Simulation summary

PdSSi [Pca21] by DFT-r2SCAN → compression modulus 126 GPa
YAuSi [P63/mmc], on the lattice of YCuSi by DFT (LDA) → D(E) averaged from about 0.2 eV below to about 0.2 eV above E_F 0.383 states/eV per atom
IrNb4Ti5 [P4/mmm] by r2SCAN-L → D(E) averaged from about 0.2 eV below to about 0.2 eV above E_F 1.570 states/eV per atom
Ag2AsInS4 [I-4] by mTASK → m_h* (harmonic average over directions) 3.494 m₀
Zr2MnCu [Immm] by DFT-r2SCAN → average volume per atom 16.6 Å³/atom
CdS5Se3Zn7 [P3m1] by DFT-PBEsol → average volume per atom 21.1 Å³/atom
ClFeO [P2/c] by B1WC → net magnetization 0.00 μ_B/atom
MgCuZn4O6 [P3] by DFT (LDA) → D(E) averaged from about 0.4 eV below to about 0.4 eV above E_F 0.425 states/eV per atom, spin polarization near the Fermi level -56.04 %, largest local spin magnetic moment μ_spin 0.554 Bohr magnetons